Calculated properties

With r²SCAN, we obtain for Ca12MgPd5 (Immm) a computed band gap of 0.00 eV.
Calculations on PSc₄SeTe₂ (P2/m) with r²SCAN yield an elastic constant (C46) of 17.3 GPa.
With r2SCAN+rVV10, we obtain for Cs3NbSe4 (Pnma) an electron mass (along a) of 1.6 m_e, an electron mass (along c) of 2.6 m_e and an electron mass (along b) of 3.3 m_e.
Calculations on AsCuO₆Pt (P3̄1c) with r²SCAN yield a volume of 10.1 Å³ per atom.
With r²SCAN, we obtain for Au3Ga2Al (Pmmn) a plasma frequency of 6.10 eV, a rms Fermi velocity of 9.47 ×10⁵ m/s, a resistivity times mean free path of 13.4 ×10⁻¹⁶ Ω m², a lowest plasma frequency of 5.65 eV, a highest plasma frequency of 6.55 eV and a resistivity times mean free path along best axis of 12.1 ×10⁻¹⁶ Ω m².
Calculations on HfSeSi (P4/nmm) with r²SCAN yield a field gradient Vzz (Se) of -2.70 ×10²¹ V/m² and a field gradient's asymmetry (Se) of 0.00.
Calculations on Mo₂Nb₂W (Cmcm) with r²SCAN yield a formation energy of -0.10 eV per atom.
With HSE06, we obtain for Ca3Gd2Sb3O14 (C2/m) a computed gap of one spin of 4.60 eV.